Simulation summary

According to optB86b-vdW on r2SCAN geometries, a substitutional vanadium impurity at the Nb site in niobium diboride (space group P6/mmm, hexagonal) (remark: not checked against measurements) has a solution energy of V relative to bulk V and bulk Nb of 0.22 eV.

At the HSE06 level, an O vacancy near the interface of amorphous SiO2 on β-Ga2O3(010) (0.9 Å into the β-Ga2O3 from interface 1, at a site bonded to 3 Ga) (remark: one site in one model) shows a total spin moment in charge state +1 of 1 Bohr magnetons, a minimum gallium–gallium separation across the vacancy in the +1 charge state of 3.34 Å and a maximum on-site spin moment from Hirshfeld partitioning, on Ga, charge state +1 of 0.49 Bohr magnetons.

At the RPBE on rescaled rev-vdW-DF2 geometries level, a layer of F atoms adsorbed on stepped Rh(211) (5.6 F atoms/nm²) (remark: the same calculation in rev-vdW-DF2 missed its lab check on pure metals) shows an E_ads per F atom vs. gas-phase HF − ½ H₂, negative when exothermic of 0.05 eV.

According to PBEsol on HSE06 geometries, Al on Si's site next to Se on Si's site in diamond cubic Si (space group Fd-3m) (charge 0, spin 1/2, about C3v symmetry, nucleus: Si with 4 Si at 2.35 to 2.36 Å, 5.83 Å from the atom with the most spin, mean of 3 alike) (remark: probably depends on the cell's size; the isotropic part lacks core polarization) has a ²⁹Si isotropic hyperfine coupling constant of -18.1 MHz and an axial component b of the ²⁹Si hyperfine tensor (A∥ = a + 2b) of -0.26 MHz.

According to r2SCAN+rVV10, the reaction Sn-O + NH3 → Sn-NH2 + H-O of one molecule with one Sn-O bond in amorphous SnO2 (at one 2.05 Å bond picked for a low transition state, with the attacked Sn bonded to 5 O, and the leaving O to 3 Sn at angles of 106° and 126° to the bond, with the molecule beside it, before it reacts) (remark: a learned potential made the glass; other bonds change too) has a Sn–O distance (attacked atom to leaving atom) of 2.11 Å, a distance between the attacked Sn and the N of the molecule of 2.78 Å, a N(molecule)–H(transferred) distance of 1.04 Å and an O(leaving)–H(transferred) distance of 1.67 Å.

At the HSE06 level, the complex formed by a substitutional F impurity at the O site and a substitutional Ti impurity at the Hf site in ferroelectric orthorhombic hafnium(IV) oxide (charge 0, spin 1/2, on the O site with 3 Hf at a mean 2.10 Å, about C1 symmetry, nucleus: O with 2 Hf at 2.01 to 2.09 Å and 1 Ti at 2.12 Å, 2.12 Å from the atom with the most spin) (remark: the electron may be partly the host's own) shows a ¹⁷O A-tensor eigenvalue of smallest magnitude of -1.61 MHz, an intermediate-magnitude principal value of the ¹⁷O hyperfine tensor of 4.20 MHz, a ¹⁷O principal hyperfine coupling constant (largest in magnitude) of 4.79 MHz and an A_iso^core(¹⁷O) of 0.58 MHz.

According to binary-encounter-Bethe (BEB) theory on G0W0 levels//ωB97X-D3(BJ), gaseous nPrSH (name: 1-propanethiol) (remark: not checked against measurements) has a k_ion (Maxwellian electrons, kBT = 2 eV) of 3.6e-16 m³/s, a k_ion (Maxwellian electrons, kBT = 3 eV) of 2.8e-15 m³/s, a k_ion (Maxwellian electrons, kBT = 5 eV) of 1.8e-14 m³/s and a k_ion (Maxwellian electrons, kBT = 10 eV) of 9.4e-14 m³/s.

At the rev-vdW-DF2 level, Ta(CH3)2(NH)Cl adsorbed on N-terminated ε-TaN(10-11) (remark: this method missed its lab check; some starts fell apart, so it may be short-lived) shows an energy of formation from Ta(s), CH₄(g), HCl(g), NH₃(g) and H₂(g) of -3.54 eV.